First-principles data

When Mg2VWO6 [P1, No. 1] is calculated with r2SCAN+U, the other spins edge below the valence band top is 2.74 eV and the other spins edge above the conduction band bottom is 0.82 eV.
We ran r2SCAN+U on Li2NpF8 [I4/mmm, No. 139] and found that its other spins edge below the valence band top is 0.59 eV and its other spins edge above the conduction band bottom is 0.83 eV.
When CuMg30CrO32 [P4/mmm, No. 123] is calculated with r2SCAN+U, the other spins edge below the valence band top is 0.03 eV and the other spins edge above the conduction band bottom is 0.79 eV.
We ran r2SCAN+U+rVV10 on Fr2NaVCl6 [Fm-3m, No. 225] and found that its other spins edge below the valence band top is 0.78 eV and its other spins edge above the conduction band bottom is 1.18 eV.
When Cs3WCl2F6 [C2/m] is calculated with r2SCAN+U, the other spins edge below the valence band top is 0.63 eV and the other spins edge above the conduction band bottom is 0.44 eV.
We ran r2SCAN+U on SrCa7Mn5Ti3O24 [Cm, No. 8] and found that its other spins edge below the valence band top is 0.06 eV and its other spins edge above the conduction band bottom is 0.23 eV.
We ran r2SCAN+rVV10 on AmICl [Pnma, No. 62] and found that its other spins edge below the valence band top is 2.64 eV and its other spins edge above the conduction band bottom is 0.42 eV.
When usovite-type Ba2CaMnFe2F14 is calculated with r2SCAN+U, the other spins edge below the valence band top is 2.14 eV and the other spins edge above the conduction band bottom is 3.31 eV.
When Sr2NpPuO6 [P21/c] is calculated with r2SCAN+U, the other spins edge below the valence band top is 1.81 eV and the other spins edge above the conduction band bottom is 1.12 eV.
When FeTi2O2(PO4)2 [P21/c, No. 14] is calculated with r2SCAN+U, the other spins edge below the valence band top is 1.10 eV and the other spins edge above the conduction band bottom is 0.01 eV.
We ran r2SCAN+rVV10 on C4H10CuN12 [P21/c, No. 14] and found that its other spins edge below the valence band top is 0.32 eV and its other spins edge above the conduction band bottom is 2.24 eV.
We ran r2SCAN+U on Rb2Sr2NpO6 [C2/m, No. 12] and found that its other spins edge below the valence band top is 0.17 eV and its other spins edge above the conduction band bottom is 0.12 eV.
We ran r2SCAN+U on CUBICON-type Na3VP3O9N and found that its other spins edge below the valence band top is 1.51 eV and its other spins edge above the conduction band bottom is 1.22 eV.
We ran r²SCAN on Am2Ti2O7 [Cmc21, No. 36] and found that its other spins edge below the valence band top is 2.25 eV and its other spins edge above the conduction band bottom is 0.66 eV.
When Ta(PO4)2 [Pnma] is calculated with r²SCAN, the other spins edge below the valence band top is 0.35 eV and the other spins edge above the conduction band bottom is 3.49 eV.
We ran r2SCAN+rVV10 on C24H22CuN4O10S2 [P-1, No. 2] and found that its other spins edge below the valence band top is 0.32 eV and its other spins edge above the conduction band bottom is 0.63 eV.
When CaNi(SeO4)2 [R-3, No. 148] is calculated with r2SCAN+U, the other spins edge below the valence band top is 0.21 eV and the other spins edge above the conduction band bottom is 0.07 eV.
When K3Ce3HfSe8 [R-3m, No. 166] is calculated with r2SCAN+rVV10, the other spins edge below the valence band top is 1.44 eV and the other spins edge above the conduction band bottom is 0.12 eV.
We ran r²SCAN on SrAg2InF8 [P-1, No. 2] and found that its other spins edge below the valence band top is 0.52 eV and its other spins edge above the conduction band bottom is 2.64 eV.
We ran r²SCAN on CaPtNpO6 [P-31c, No. 163] and found that its other spins edge below the valence band top is 0.03 eV and its other spins edge above the conduction band bottom is 0.09 eV.
When Cs4LaCe3S8 [R-3m, No. 166] is calculated with r2SCAN+rVV10, the other spins edge below the valence band top is 2.04 eV and the other spins edge above the conduction band bottom is 0.08 eV.
We ran r2SCAN+rVV10 on Rb2LiCmCl6 [Fm-3m, No. 225] and found that its other spins edge below the valence band top is 0.47 eV and its other spins edge above the conduction band bottom is 1.05 eV.
When MgTi3V5O16 [P1] is calculated with r2SCAN+U, the other spins edge below the valence band top is 1.99 eV and the other spins edge above the conduction band bottom is 0.71 eV.
When C20H24CuN18O8 [P-1, No. 2] is calculated with r2SCAN+rVV10, the other spins edge below the valence band top is 0.35 eV and the other spins edge above the conduction band bottom is 1.90 eV.